Calculated properties

aluminum (110) surface, bare before adsorption, with 13.3 × 10¹⁴ F atoms/cm² adsorbed, 0.90 nm² surface cell by r2SCAN+rVV10 (remark: a rebuilt layer, which a real surface needn't reach; from a provisional projection) => mean ICOHP of the intact back bonds to Al before the modification (surface Al bonded to 1 F of the added atoms) -1.87 eV, mean ICOHP of the intact back bonds to Al after the modification (surface Al bonded to 1 F of the added atoms) -2.32 eV